First-principles data

r2SCAN+rVV10 run on free-standing (1̄01) slab of monoclinic (P21/c) HfO₂ with 8 cation layers, in-plane lattice constants optimized, areas taken before relaxation, unpassivated (remark: not checked against measurements; the k-mesh can miss a band edge) finished: electron affinity (from the bulk band edge, mean of both faces) = 2.56 eV
HSE06 on r2SCAN+rVV10 geometries run on a free-standing (110) film of 8 cation layers cut from polar orthorhombic (Pca21) Hf0.5Zr0.5O2, polar axis c, Hf and Zr in alternate planes, bare (remark: not checked against measurements; the k-mesh can miss a band edge) finished: electron affinity (from the bulk band edge, mean of both faces) = 1.10 eV